Simulation summary

A (100)-oriented surface of magnesium zinc oxide (MgZnO2) (Pmmn) (4.5 Å film) was studied in DFT-PBEsol, where its work function equals 4.41 eV. A two-dimensional (2D) nanosheet of NbSiSe (P4/nmm) (3 layers) was studied in HSE06+D3(BJ) (remark: doubtful), where its work function equals 4.59 eV. A (100)-oriented surface of Fe4CoPdNi2 intermetallic (I4mm) (7.2 Å film) was studied in DFT-PBEsol, where its work function equals 4.69 eV. Within v2-sregTM, a (10-10)-oriented surface of MgNi2In intermetallic (P6_3/mmc) (11.1 Å film) is found to have a work function of 4.53 eV. Within DFT-r2SCAN, a (11-20)-oriented surface of TaMo6 intermetallic (R-3) (11.8 Å film) is found to have a work function of 4.24 eV. Within rMS-RPBEl, a (0001)-oriented surface of A-type Tb2O3 (5.8 Å film) is found to have a work function of 3.60 eV. Experimentally, Tb2O3 (Ia-3) has a work function of 2.1 eV (apparent (Richardson) work function, thermionic emission). Within vdW-DF2, the (110) surface of RhPd8 (I4/mmm) (5.8 Å film) is found to have a work function of 5.52 eV. Within TASK, the (11-20) surface of Zr2AlC (R-3m) (9.9 Å film) is found to have a work function of 2.45 eV. A (100)-oriented surface of CrIr2Rh intermetallic (I-4m2) (7.5 Å film) was studied in DFT-r2SCAN, where its work function equals 4.98 eV. Within r²SCAN+rVV10, a two-dimensional (2D) nanosheet of tantalum tungsten selenide (TaWSe4) (Pmma) (1 layer) is found to have a work function of 5.48 eV. A (110) film of Sr2CaMg3 (about 9 Å thick (on the ordered crystal's own axes)) was studied in optB86b-vdW, where its work function equals 3.10 eV. Within AM05, a (100)-oriented surface of Au3GaSn intermetallic (P2_1/m) (10.9 Å film) is found to have a work function of 4.42 eV. A (110)-oriented surface of scandium platinum silicide (ScPt2Si) (Cmcm) (6.9 Å film) was studied in DFT-PBEsol, where its work function equals 5.10 eV. A (11-20)-oriented surface of Co3NiCu3 intermetallic (R3m) (3.7 Å film) was studied in DFT-PBEsol, where its work function equals 4.57 eV. A (111)-oriented surface of L12 UAl3 (9.7 Å film) was studied in DFT-PBEsol (remark: not the ground state; doubtful), where its work function equals 3.64 eV. A (010)-oriented surface of Hf2CoAu intermetallic (P2_1/m) (8.3 Å film) was studied in DFT-PBEsol, where its work function equals 4.15 eV.